Calculated properties

According to HSE, MgRuO4F in C2/m, no. 12 has a volume of 15.6 Å³ per atom.

At the PET-MAD-S 1.6 (machine-learned potential) level, Mg3Hg3Se2S4 in Cm, no. 8 (with the lattice vectors of Cd3Hg3Se2S4) shows a lowest optical phonon at the zone centre (negative if imaginary) of 27.27 cm⁻¹.

At the r2SCAN+rVV10 level, AlNbO4 in Cmmm, no. 65 (under biaxial strain of +2% in the (100) plane) shows a computed band gap of 2.09 eV.

At the GGA-PBEsol level, TaTi2Si3C6 in P3m1, no. 156 shows a volume of 11.7 Å³ per atom.

At the WC level, ZrCo2P2 in P-3m1 (at 4.5 GPa) (remark: without LO-TO splitting) shows a top optical phonon of 437 cm⁻¹.

At the r²SCAN level, Sr4ZnCdAs4 in Cm, no. 8 shows a computed band gap of 0.89 eV.

According to GGA-PBEsol, SrCuSi in P-6m2 has a resistivity at 300 K of 18.5 μΩ cm.

At the HSE level, CsRbNa2S2 in P4mm shows a density of 3.103 g/cm³, a mean distance to the nearest neighbour of 3.058 Å, a lattice constant a of 4.759 Å, a lattice constant c of 7.760 Å and a mean distance from the Na site to its 4 nearest neighbours of 2.833 Å.

At the HSE level, Ga3AlAs3Sb in Amm2 shows a computed smallest direct gap of 0.988 eV, a hole mass (harmonic mean over directions) of 0.144 m_e, a shear modulus (Hill average) of 42.80 GPa, a Young's modulus (Hill average) of 106.0 GPa, a Poisson's ratio (Hill average) of 0.238 and a Vickers hardness (empirical estimate) of 6.463 GPa.

According to HSE, Mg2Sc2Ni in I4/mmm, no. 139 has a density of states within about 0.2 eV of the Fermi level of 0.394 states/eV per atom, a shear modulus (Hill average) of 36.90 GPa, a Young's modulus (Hill average) of 92.09 GPa, an elastic constant C11 of 146.7 GPa, an elastic constant C12 of 14.26 GPa and an elastic constant C13 of 43.33 GPa.

According to MACE-MPA-0 (machine-learned potential), V5Ir in Cmmm (remark: without LO-TO splitting) has a top optical phonon of 260 cm⁻¹.

At the HSE level, Ba4N2FI in R-3m (remark: without LO-TO splitting) shows a top optical phonon of 418 cm⁻¹.